PBEsol ΔSCF on r2SCAN+rVV10 geometries run on am-HfO2 with a surface OH concentration of 6.7 per nm², surface Hf atom (bonded to 6 O; 3.3 Å below the surface's top heavy atom; one of 4 alike) (remark: its lab check passed, but had no case like this; one small patch, and a learned potential made the glass; its calibration, in a metal, may not carry over; less sure for a transition metal in a compound) finished: Hf 4f7/2 core ionization energy (vacuum-level reference, calibrated using one measured peak) = 20.45 eV
HSE06 ΔSCF on r2SCAN+rVV10 geometries run on α-cristobalite SiO2(101) with 4.9 single silanols per nm², Hf atom (in Cl3H3HfO4Ta; bonded to 2 O and 3 Cl, and to O of the surface) of the adsorbed product of the step Ta-O-H* + HfCl4 → Ta-O-HfCl3* + HCl (earlier: TaCl5 binds at O-H and loses Cl as HCl, then H2O replaces the grafted group's Cl with OH, releasing HCl (four times)), coverage 0.61 per nm² (remark: its lab check passed, but had no case like this; its calibration, in a metal, may not carry over; the product may have lower forms; less sure for a transition metal in a compound) finished: hafnium 4f7/2 ionisation energy referred to the adsorbate-free surface's vacuum level after calibration against a single measured line = 22.91 eV